First-principles data

* Ge4 La1 Rh6 in P-6m2, #187: DFT (PBEsol) mean density of states in a window of roughly ±0.4 eV centred on EF 0.411 states/eV per atom
* Cu1 La1 Ru1 Y1 in F-43m, #216: SevenNet-l3i5 (machine-learned potential) bulk modulus B 79 GPa
* Cd1 S7 Se1 Zn7 in P3m1, #156, O_i⁰ center, 48-atom supercell, referenced to the pure elements: MACE-MPA-0 (machine-learned potential) E_f -0.3 eV
* Co4 Fe4 Ni5 in I4/m, #87, (100)-oriented surface, 13.4 Å slab: PET-OMat-S (machine-learned potential) E_surf 2.6 J/m²
* NiBiSe, (001) film, about 9 Å thick, with In for the outermost Bi: hybrid DFT (HSE06) theoretical Eg 0.0 eV
* Hf2 S10 Ti2 Zr1 in C2/m, #12, ultrathin sheet, number of layers: 1: HSE06+D3(BJ) theoretical Eg 1.4 eV
* In3 Mg2 Pd2 in C2/m, #12: vdW-DF-cx theoretical Eg 0.0 eV
* Mg2 S3 Te1 Zn2 in P3m1, #156, Zn_i⁰ center, 32-atom supercell, referenced to the pure elements: DFT (r2SCAN) E_f 2.4 eV